[transition-state theory on r2SCAN+rVV10] a-SiC:H (42 at.% H, Si40C44H60), reaction Si-H + HF → Si-F + H2 of one molecule with one Si-H bond, at one bond of length 1.49 Å chosen for a low saddle-point energy, nearest-neighbour distances of the attacked Si 1.49 Å (H) and 1.85, 1.93, 1.97 Å (C), leaving H coordinated to 1 Si (remark: not checked against measurements; the glass is a bond-switching model; no tunnelling or back reaction): base-10 logarithm of the ZPE-inclusive rate prefactor in s⁻¹ at 900 °C = 12.7
[ωB97M-V//ωB97X-D3(BJ)] the gas-phase dissociative electron attachment e⁻ + NbEtCl4 → NbCl4⁻ + C2H5 (remark: not checked against measurements): reaction threshold energy from thermochemistry at 0 K = -1.22 eV
[RPBE//rev-vdW-DF2] Si(CH3)(OCH(CH2N(CH3)2)(CH3)) adsorbed on Ni(111) (remark: the same calculation in rev-vdW-DF2 missed its lab check): formation energy with respect to gaseous CH4, SiH4, H2O, NH3 and H2 = 5.26 eV
[r2SCAN+rVV10] polar orthorhombic (Pca21) HfO2, (011) film, equibiaxial strain +3% (tensile positive): mean Z* of Hf = 5.20 e, mean Z* of O = -2.60 e
[r2SCAN+rVV10] rock salt GaN with O on 6.25% of the anion sites and compensating vacancies on 2.08% of the cation sites, stress-free, Ga47N45O3 cell (remark: not checked against measurements): a-axis length = 4.209 Å
[optB88-vdW//rev-vdW-DF2] Ni(CH3CH(CH2)CH3)(tmeda)Cl adsorbed on Al/Ni-terminated NiAl(110), tmeda: tetramethylethylenediamine (remark: the same calculation in rev-vdW-DF2 missed its lab check): formation energy referenced to solid Ni and gas-phase CH4, NH3, HCl and H2 = 6.55 eV
[ωB97M-V//ωB97X-D3(BJ)] SiFCl2⁻ + H dissociation channel of electron attachment to an isolated SiHFCl2 molecule (remark: not checked against measurements): reaction threshold energy from thermochemistry at 0 K = 1.12 eV
[r2SCAN meta-GGA] Al-substituted polar orthorhombic Hf0.5Zr0.5O2 with Al on 6.25% of cation sites and 1.56% of the O sites vacant to compensate it, (111)-oriented film at 0% epitaxial strain, biaxial, one Hf15Zr15Al2O63 special quasirandom structure, uniform switching in which polar layers become spacers and vice versa (remark: the same calculation in r2SCAN+rVV10 missed its lab check; another path to the same state is lower; real films switch at far lower fields): homogeneous-switching coercive field from the path's steepest slope, forward = 8.5 MV/cm, intrinsic coercive field from the maximum slope of the switching path, backward = 6.4 MV/cm
[LAK ΔSCF on r2SCAN geometries] amorphous indium gallium zinc oxide with an atomic ratio of In:Ga:Zn = 4:2:3, O atom (of those within 4 Å) whose 1s level changes most at an O vacancy (charge +2) (remark: not checked against measurements; a learned potential made the glass; without the cell's charged background, about 0.2 eV higher per unit of positive charge; some sites aren't minima in HSE06; some sites include a lasting rearrangement of the glass): average O 1s chemical shift from the mean oxygen binding energy in the defect-free film (21 sites) = 0.48 eV, shift in O 1s core-electron binding energy (ΔCEBE) from the O average of the film without defects, minimum of 21 sites = -1.02 eV, ΔBE(O 1s) relative to the O mean in the defect-free film (max of 21 sites) = 1.52 eV, average O 1s chemical shift for oxygen bonded to 2 In, 1 Ga and 1 Zn (3 sites, relative to the mean oxygen binding energy in the defect-free film) = 0.81 eV, ΔBE(O 1s) vs. the defect-free film's O mean, avg. of the 3 sites bonded to 3 In + 1 Zn = 0.14 eV
[ωB97M-V//ωB97X-D3(BJ)] gaseous Os(OH)2⁺, cation of: dihydroxoosmium (remark: a ground state's spin is unsure): spin multiplicity of the lowest electronic state = 2
[optB88-vdW//rev-vdW-DF2] CC(O)O adsorbed on Ir(211) (remark: the same calculation in rev-vdW-DF2 missed its lab check): ΔEf (vs. CH4(g), H2O(g), H2(g)) = 2.65 eV
[HSE06 hybrid DFT] Nb on W's site beside an adatom of H in free-standing monolayer 2H-WSe2 (remark: the same atoms are lower as another defect; not checked against measurements): formation energy when neutral (from bcc Nb, H2 gas and bcc W) = -0.42 eV
[r2SCAN meta-GGA] amorphous indium gallium zinc oxide with an atomic ratio of In:Ga:Zn = 1:3:6, O atom (bonded to 1 In, 1 Ga and 1 Zn; to 2 In, 1 Ga and 1 Zn without the defect; 3.47 Å from the defect) at interstitial H (charge -1; as a hydroxyl; nearest metals Zn at 2.4 Å, Zn at 2.7 Å, In at 2.7 Å, In at 2.7 Å and In at 2.8 Å) (remark: not checked against measurements; a learned potential made the glass; metals trap two of the electrons, and in HSE06 such forms are almost never as stable as charge +1; includes a lasting rearrangement of the glass; without the cell's charged background, about 0.2 eV higher per unit of positive charge; with the core hole its sign may differ): initial-state O 1s core-level binding energy shift relative to the O average in the defect-free film = -0.36 eV, initial-state O 1s core-level binding energy shift relative to the same atom in the defect-free structure = -1.02 eV
[transition-state theory on optB88-vdW//r2SCAN+rVV10] methylated amorphous SiO2 with 2.8 × 10¹⁴ Si-CH3/cm² and 1.4 × 10¹⁴ OH/cm² (SiOCH model), reaction C-H* + RuO4 → C-(RuO4·H)* at a full inhibitor layer of butylphosphonic acid (bound by BuPO3H2 + OH* → PC4H10O3* + H2O; 0.7 per nm²), lateral cell area 1.45 nm², under 10 Pa of gas (remark: not checked against measurements; one patch of a glass that a learned potential made; the slab may have a lower form; with estimated vibrations): log10 of the net turnover frequency in s⁻¹ at 150 °C, neglecting competing reactions = -8.3, log10 of the net turnover frequency in s⁻¹ at 250 °C, neglecting competing reactions = -6.8, log10 of the net turnover frequency in s⁻¹ at 350 °C, neglecting competing reactions = -7.2
[rev-vdW-DF2//r2SCAN+rVV10] OH-terminated amorphous Al2O3 (7.2 OH nm⁻²), reaction C3H9OSi* + H2 → C3H10OSi + H* at a full inhibitor layer of chlorotrimethylsilane (bound by SiMe3Cl + H* → SiC3H9* + HCl; 2.7 per nm²), 1.11 nm² periodic slab model (remark: r2SCAN+rVV10 missed its lab check on layers' densities and losses; one patch of a glass that a learned potential made; other bonds change too; the slab has a lower form): ΔE, separated reactants → adsorbed products = 1.03 eV, reaction energy between isolated reactants and isolated products = 2.12 eV, energy required to desorb the gaseous product = 1.09 eV
[r2SCAN+rVV10] As-doped wurtzite Al0.67Sc0.33N (4.17% anion substitution), fully relaxed, single Al32Sc16N46As2 SQS: average Bader charge of Al = 2.48 e, average Bader charge of Sc = 1.87 e, average Bader charge of N = -2.29 e, average Bader charge of As = -2.01 e
[r2SCAN-D4//PBE0-D3(BJ)] gas-phase reaction GaCl2(NEtMe) → GaCl2(NHMe) + C2H4 (remark: not checked against measurements): enthalpy of activation at 298 K (one step) = 272.5 kJ mol⁻¹
[LAK on r2SCAN geometries] amorphous InGaZnO4 with a low mass density of 5.53 g cm⁻³, O atom (bonded to 2 In and 2 Zn at 2.02 to 2.22 Å), undefected host, quenched structure no. 6 (remark: such values missed their lab check; a learned potential made the glass): C_Q (e²qQ/h) of ¹⁷O = 1.33 MHz
[PBEsol ΔSCF on r2SCAN+rVV10 geometries] clean RuAl(110), Cl atom (bonded to Al and 2 Ru of the surface; one of 2 alike) of reacted InCl3 (split into ClIn (on Ru) and 2 × Cl (on Al and Ru)), adsorption density 1.00 nm⁻² (remark: its lab check passed, but had no case like this; other products may be lower): BE(Cl 2p3/2) relative to the Fermi edge with single-line experimental calibration = 198.93 eV
[rev-vdW-DF2//r2SCAN+rVV10] bare Ru(0001) slab, RuO4 adsorbed on a full inhibitor layer of hexafluoroacetylacetone (enol) (bound by Hhfac → C5HO2F6* + ½ H2; 2.5 per nm²), 1.57 nm² periodic slab model (remark: not checked against measurements; it binds more strongly between the inhibitors): adsorption energy for molecular (undissociated) adsorption, negative if favourable = -0.23 eV
[transition-state theory on rev-vdW-DF2//r2SCAN+rVV10] bare Cu(111), reaction [C4H10O3P]* + HfCp(NMe2)3 → NMe2* + [C4H10O3P]Hf(C5H5)(NMe2)2* (HfCp(NMe2)3 = (cyclopentadienyl)tris(dimethylamido)hafnium) at a full inhibitor layer of butylphosphonic acid (bound by BuPO3H2 → PC4H10O3* + ½ H2; 5.4 per nm²), 1.48 nm² cell, gas at 10 Pa (remark: not checked against measurements; a higher saddle may lie on the way; a product has no bond to the surface, and might desorb; a surface atom is drawn up, over an unknown barrier; an inhibitor lifts off the surface, over an unknown barrier; from a constrained structure, not a true saddle; the true top may be higher; with estimated vibrations): log10(k_rev/s⁻¹) at 250 °C = 11.2
[HSE06 hybrid DFT] ordinary oxygen site in the vicinity of the interface of amorphous Al2O3 on amorphous InGa3Zn2O8, 1.2 Å into the amorphous Al2O3 from interface 2, total charge +1, reaction: O-H → H on another O, sought towards the channel's middle (remark: one path at one site in one model; the products have a lower arrangement; not checked against measurements): energy of the transition state relative to the final state = 1.27 eV, EFS − EIS = -0.36 eV
[binary-encounter-Bethe (BEB) theory on Hartree-Fock orbitals with an ωB97M-V threshold] gaseous BMe2(PH3), name: dimethyl(phosphine)boron (remark: not checked against measurements): total electron-impact ionization cross section at 8 eV = 0.632 Å², total electron-impact ionization cross section at 10 eV = 1.15 Å², total electron-impact ionization cross section at 12 eV = 1.58 Å², total electron-impact ionization cross section at 15 eV = 2.76 Å², total electron-impact ionization cross section at 20 eV = 5.83 Å², total electron-impact ionization cross section at 30 eV = 9.96 Å²
[rev-vdW-DF2] reaction SiCH3* → CH3* + Si* on Si-terminated C54-TiSi2(111) (remark: not checked against measurements; the surface itself rearranges): reaction energy E_rxn, non-interacting separate adsorbates = 0.33 eV